Calculated properties

We ran r2SCAN on As2 La1 Pd2 Y1 (P-3m1, No. 164) and found that its average net Bader charge per La atom is 1.64 e, its average net Bader charge per Y atom is 1.83 e, its average net Bader charge per Pd atom is -0.73 e and its average net Bader charge per As atom is -1.00 e.
We ran r²SCAN+rVV10 on C12H20AuF6N4Sb (P-1) and found that its n(Sb 5s) per atom summed over filled states is 0.6, its occupied Sb 5s band center relative to the valence band maximum is -9.81 eV, its n(Sb 5p) per atom summed over filled states is 0.8, its occupied Sb 5p band center relative to the valence band maximum is -6.70 eV, its n(C 2p) per atom summed over filled states is 2.9 and its occupied C 2p band center relative to the valence band maximum is -4.76 eV.
We ran r2SCAN on Sr2PdPt4Ge3 (P-4m2) and found that its free-carrier plasma energy without interband screening is 4.30 eV, its minimum unscreened plasma energy over polarizations is 3.16 eV, its position of the lowest plasmon resonance is 13.98 eV, its plasmonic quality factor −ε_1/ε_2 at 633 nm is 0.27, its absorptance averaged over the solar spectrum in the opaque limit is 40 % and its light transmittance τ_v of a 10 nm layer is 33 %.
We ran r2SCAN on In7 Pd1 Sr2 (P-4m2, No. 115) and found that its spectral reflectance R(λ) at 450 nm is 62 %, its spectral reflectance R(λ) at 550 nm is 61 %, its spectral reflectance R(λ) at 633 nm is 61 % and its spectral reflectance R(λ) at 650 nm is 60 %.